Computed values

At the ωB97M-V//r²SCAN+rVV10 with a CCSD(T) cluster correction level, the reaction O-Sb(NMe2)2* + H2O + H2O → O-Sb(NMe2)(OH)* + HNMe2 + H2O (co-reactant's ligand exchange; following O-H* + Sb(NMe2)3 → O-Sb(NMe2)2* + HNMe2; the grafted Sb is bonded to one O of the surface) on α-cristobalite SiO2(101) with 4.9 single silanols per nm² (1.63 nm² cell) (remark: not checked against measurements) shows an E_coads of both molecules before reaction, negative = bound of -1.06 eV, an energy of the separated products relative to the separated reactants of -0.11 eV, a reaction energy excluding product desorption (separated reactants to adsorbed products) of -1.00 eV and an energy required to desorb both gaseous products of 0.90 eV.
At the HSE06-D3(BJ)//r²SCAN+rVV10 level, the etch step (*N)2(*NH)Ti(NH2) + HF(g) + H2O(g) → (*N)2(*NH)TiF + H2O(g) + NH3(g) (HF replacing NH2, with H2O as the proton's relay; Ti in place of the reacting Si atom) on β-Si3N4(0001) with 6.0 NH2 and 6.0 NH per nm² (1.50 nm² cell) (remark: not checked against measurements; a proton is already shared or passed in the adsorbed state) shows a total adsorption energy of the two co-adsorbed reactants (negative for exothermic adsorption) of -1.63 eV.